* α-quartz SiO2 [P3221], C on Si's site next to interstitial Na, charge +1, C1 symmetry, local vibrational mode: the 4th highest of 5, in a phonon gap: r2SCAN (remark: its lab check passed, but had no case like this) harmonic isotope shift ν(¹³C) − ν(¹²C) for substitution of the defect C atom -14.4 cm⁻¹
* baddeleyite-type HfO2, Mg_Hf–N_O, charge +2, at a 3-fold site of O, C1 symmetry, local vibrational mode: the highest of 2, mainly a stretch of O-N: r2SCAN (remark: its lab check passed, but had no case like this) Δω_harm (¹⁴N → ¹⁵N at the defect N) -20.7 cm⁻¹, change in harmonic vibrational frequency on ¹⁸O labelling of one ¹⁶O lying 1.32 Å from the N of the defect -25.1 cm⁻¹
* wurtzite GaN [P63mc], Si on Ga's site next to interstitial N, charge 0, Cs symmetry, local vibrational mode: the 5th highest of 11: r2SCAN (remark: may lie within the host's longitudinal optical band) Δω_harm (¹⁴N → ¹⁵N at the defect N) -0.8 cm⁻¹, isotopic shift Δν in the harmonic approximation (³⁰Si relative to ²⁸Si at the Si atom of the defect) -2.8 cm⁻¹, harmonic wavenumber shift Δν for ¹⁵N-for-¹⁴N substitution at one nitrogen atom 1.79 Å from the defect's silicon -5.5 cm⁻¹
* α-Al2O3 [R-3c], C_Al–H_i, charge 0, C3 symmetry, local vibrational mode: the 3rd highest of 4: r2SCAN (remark: its lab check passed, but had no case like this) Δω_harm (H→D at the defect) -21.8 cm⁻¹, ratio of harmonic wavenumbers before and after replacing the H atom in the defect with deuterium 1.022, harmonic isotope shift ν(¹³C) − ν(¹²C) for substitution of the defect C atom -21.8 cm⁻¹
* c-Si, B_Si–O_i, charge -1, C1 but nearly Cs symmetry, local vibrational mode: the 4th highest of 5: r2SCAN ¹¹B→¹⁰B isotope shift of the harmonic frequency for the defect's B atom 2.6 cm⁻¹
* 4H-SiC [P63mc], Cl on C's site next to interstitial H, 4H polytype, charge 0, Cs symmetry, local vibrational mode: the highest of 3, mainly a stretch of Si-H: r2SCAN Δω_harm (H→D at the defect) -635.3 cm⁻¹, ratio of harmonic wavenumbers before and after replacing the H atom in the defect with deuterium 1.397
* baddeleyite (ZrO2), Sc_Zr–H_i, charge 0, C1 symmetry, local vibrational mode: the highest of 3, mainly a stretch of O-H: r2SCAN (remark: rough, as the stretch pulls hard on its neighbours) Δω_harm (H→D at the defect) -926.7 cm⁻¹, ratio of harmonic wavenumbers before and after replacing the H atom in the defect with deuterium 1.374, change in harmonic vibrational frequency on ¹⁸O labelling of one ¹⁶O lying 0.98 Å from the H of the defect -10.8 cm⁻¹
* HfZrO4 [Pc], Ga on Hf's site next to interstitial H, polar orthorhombic phase, Hf and Zr in alternate (001) planes, charge 0, C1 symmetry, local vibrational mode: the highest of 2, mainly a stretch of O-H: r2SCAN Δω_harm (H→D at the defect) -944.4 cm⁻¹, ratio of harmonic wavenumbers before and after replacing the H atom in the defect with deuterium 1.375, change in harmonic vibrational frequency on ¹⁸O labelling of one ¹⁶O lying 0.98 Å from the H of the defect -10.8 cm⁻¹
* beta-Si3N4, B_Si–P_Si, charge 0, C1 symmetry, local vibrational mode: the 6th highest of 6, in a phonon gap: r2SCAN (remark: its lab check passed, but had no case like this; may lie within the host's longitudinal optical band) ¹¹B→¹⁰B isotope shift of the harmonic frequency for the defect's B atom 9.0 cm⁻¹
* InGaZnO4 [P2/m], interstitial N, Ga and Zn ordered in rows, charge 0, C1 but nearly Cs symmetry, local vibrational mode: the 2nd highest of 2, an asymmetric Ga-N-In stretch: r2SCAN (remark: its lab check passed, but had no case like this) Δω_harm (¹⁴N → ¹⁵N at the defect N) -21.1 cm⁻¹
* bixbyite In2O3, C_O–W_In, charge +1, C1 symmetry, local vibrational mode: the highest of 2, mainly a stretch of W-C: r2SCAN (remark: its lab check passed, but had no case like this) harmonic isotope shift ν(¹³C) − ν(¹²C) for substitution of the defect C atom -36.1 cm⁻¹